Computed values

With rev-vdW-DF2, we obtain for N substituting for S in PtPdSe3S in P21 (1 in 4) a computed highest occupied to lowest unoccupied eigenvalue gap of 0.000 eV.
Calculations on a neutral vacant magnesium site (next to 8 Li, 2 Mg and 4 Si) in Li$_2$MgSi in P-43m (supercell of 32 atoms) with PBE yield a computed highest occupied to lowest unoccupied eigenvalue gap of 0.000 eV.
With PBE+U, we obtain for substitutional antimony on the chromium site in CrO$_2$Sr in P4/mmm (1/8 substitution) a computed highest occupied to lowest unoccupied eigenvalue gap of 0.000 eV.
Calculations on a neutral Al vacancy in In2AlSbAs2 in I-4m2 (under -3% of biaxial strain in the (001) plane (on the ordered crystal's own axes), 30-atom cell) with PBE yield a computed highest occupied to lowest unoccupied eigenvalue gap of 0.000 eV.
Calculations on substitutional germanium on the gallium site (site 1 of 5) in AlAs$_6$Ga$_5$ in P3m1 (1/15 substitution) with PBE yield a computed highest occupied to lowest unoccupied eigenvalue gap of 0.000 eV.
Calculations on a neutral phosphorus self-interstitial in ordered Ga$_{0.5}$Al$_{0.5}$P in P-4m2 (supercell of 32 atoms) with r²SCAN yield a computed highest occupied to lowest unoccupied eigenvalue gap of 0.041 eV.
Calculations on a neutral vacant aluminum site in SC16 AlAs (supercell of 32 atoms) with PBEsol yield a computed highest occupied to lowest unoccupied eigenvalue gap of 0.000 eV.
Calculations on substitutional carbon on the nitrogen site (next to 1 In, 4 Sc and 1 Y) in InN$_3$ScY in Imm2 (16.7% C doping, -1% biaxial strain in the (100) plane) with PBEsol yield a computed highest occupied to lowest unoccupied eigenvalue gap of 0.000 eV.